First-principles data

- hexagonal TaRhP (space group P6̄2m): r2SCAN mean interband ε2 from 800 to 2500 nm 39
- orthorhombic Ba₄PdSi₃ (space group Pmm2): r2SCAN mean interband ε2 from 800 to 2500 nm 16
- tetragonal GaGe₂Si (space group I4̄2d): r2SCAN mean interband ε2 from 800 to 2500 nm 15
- trigonal LaScCu₂Ge₂ (space group P3̄m1): r2SCAN mean interband ε2 from 800 to 2500 nm 21